First-principles data

With r2SCAN+rVV10//PBE0-D3(BJ), we obtain for the gas-phase reaction Ru(cymene)(chd) → Ru(cyclo[C(CH3)CHCHC(CHCH3)CHCH])(chd) + CH3 (chd: 1,3-cyclohexadiene, cymene: p-cymene) (remark: not checked against measurements) a reaction enthalpy at 298 K of 288.0 kJ/mol.
With PBEsol, we obtain for diffusion of the Ni self-interstitial along the metastable form of the coincidence interface of NiAl(110) with N-terminated wurtzite AlN(000-1) (8:11 supercell match, relative rotation 12.4°, with the strain (3.7% and -2.7%) applied to AlN) (remark: the same calculation in r2SCAN missed its lab check; an idealized interface; the defect's lowest form includes an antisite, and might come apart; a path might leave an antisite behind; may depend on the cell's width; the clean interface may be only metastable) a migration barrier (along [001]) of 2.42 eV, a migration barrier in the easiest direction minus the bulk's of 0.82 eV and a migration barrier in the easiest direction minus the bulk's, plus the segregation energy of -2.98 eV.
With HSEsol, we obtain for the Zn_Ga–Sn_Ga center in IGZO (No. 10) (ordered cation sublattice, most stable configuration taken separately for each charge state) (remark: not checked against measurements) a transition level above valence band (+1/0) of 0.11 eV, a pressure coefficient of the transition level's height above the valence band (+1/0) of -16 meV/GPa and a pressure coefficient of the transition level's depth below the conduction band (+1/0) of 38 meV/GPa.
Calculations on the reaction F* + BuSH → SBu* + HF (BuSH = butanethiol) on a-SiO2 (F coverage: 4.1 nm⁻²) (1.45 nm² supercell) with HSE06-D3(BJ)//r2SCAN+rVV10 (remark: r2SCAN+rVV10 missed its lab check on barriers; one patch of a glass that a learned potential made; the slab has a lower form) yield an activation barrier (from the adsorbed state) of 1.83 eV and a transition-state energy (relative to the separated reactants) of 1.11 eV.
Calculations on the O2_ad → 2 O_ad step on the Si-terminated (112) slab of tetragonal WSi2 with harmonic transition-state theory on rev-vdW-DF2 (remark: this method missed its lab check on barriers; the surface itself rearranges; it probably has a faster way to split; no saddle, as the path falls straight to the products; a reactant or product has no intact minimum) yield a log10 of the backward rate constant in s⁻¹ (300 °C, per site at unit coverages) of -19.7.
Calculations on monoclinic (P21/c) HfO2 where La and Al occupy 3.12% and 3.12% of the cation sites and compensating vacancies occupy 1.56% of the O sites (fully relaxed, single Hf30LaAlO63 SQS) with LDA yield a mean static permittivity (at fixed strain) of 18.0, a lowest principal static permittivity (at fixed strain) of 15.1, a middle principal static permittivity (at fixed strain) of 19.0 and a highest principal static permittivity (at fixed strain) of 20.0.
Calculations on interstitial Zn in beta-Ga2O3 (C2/m) with DD-RSH-CAM + a hydrogenic model with r2SCAN's band mass (remark: a lower state may be missing; the host's gap may be too wide; this method missed its lab check) yield a transition level above valence band (+2/+1) of 5.62 eV, a transition level below conduction band (+2/+1) of 0.12 eV, a transition level above valence band (+1/0) of 5.71 eV and a transition level below conduction band (+1/0) of 0.03 eV.
Calculations on Y_Ti in rutile titanium dioxide with HSE06 (remark: not checked against measurements) yield a highest stable charge of 1 e and a lowest stable charge of -1 e.
With RPBE, we obtain for interstitial F in Ni (Fm-3m) (ferromagnetic, most stable site, F next to 4 Ni) (remark: rough, from a coarse k-mesh) a relaxation volume of 15.9 Å³.
Calculations on gaseous SnCl4(PMe3) (name: tetrachloro(trimethylphosphine)tin) with ωB97M-V//ωB97X-D3(BJ) (remark: not checked against measurements) yield a vertical ionization energy of 9.66 eV, an adiabatic ionization energy (the cation is in loosely held pieces) of 8.27 eV, a vertical electron affinity of 0.70 eV, an adiabatic electron affinity of 1.95 eV and an anion vertical detachment energy of 3.40 eV.
With r2SCAN+rVV10, we obtain for anatase-phase TiO2 doped with 1 Ti-site and 1 interstitial Mg per 16-formula-unit cell (most stable configuration found, fully relaxed cell, orthorhombic Pmm2) (remark: not checked against measurements) a share of O in the valence band edge of 0.97 and a share of Ti in the conduction band edge of 0.96.
Calculations on an O vacancy with added N near the interface of amorphous HfO2 on amorphous In3GaZn2O8 (0.0 Å into the amorphous HfO2 from interface 2) with HSE06 (remark: one site in one model) yield a net spin moment (charge state +3) of 0.00 μB, a length of the N atom's shortest bond, to O (charge state +3) of 1.42 Å and an intrinsic atomic orbital (IAO) charge of the N atom (charge state +3) of -0.16 e.
With ωB97M-V//ωB97X-D3(BJ), we obtain for gaseous Ru(MeCp) (name: (methylcyclopentadienyl)ruthenium) (remark: a ground state's spin is unsure) a Ru 5s share of the extra electron's orbital in the relaxed anion of 79 %, a share of the extra electron's orbital in the relaxed anion that lies outside the free atoms' occupied shells of 16 % and a root-mean-square radius of the extra electron's orbital in the relaxed anion of 2.8 Å.
Calculations on F-atom loss on electron ionization of gaseous SbF2Br (products: SbFBr⁺ + F + 2 e⁻) with CCSD(T)//ωB97X-D3(BJ) (remark: not checked against measurements) yield a thermochemical threshold energy at 0 K of 13.10 eV.
With r2SCAN on HSE06 geometries, we obtain for Cl_C in diamond (carbon) (charge -2, spin 1/2, about Cs symmetry, nucleus: Cl with 3 C at 1.73 to 2.06 Å, part of the defect, 2.06 Å from the atom with the most spin) (remark: the isotropic part lacks core polarization; in a test radical the isotropic part was over 25% off the all-electron value) an isotropic ³⁵Cl hyperfine coupling a of 272 MHz and an axial ³⁵Cl hyperfine coupling b (A∥ = a + 2b) of 33.2 MHz.
Calculations on Pb_Al in α-alumina (No. 167) (charge +1, atom: Al with 6 O at 1.84 to 2.02 Å, 2.9 Å from the defect) with r2SCAN yield a Bader charge of Al (ground state) of 2.51 e and a change in the Bader charge of Al (from the perfect crystal) of 0.00 e.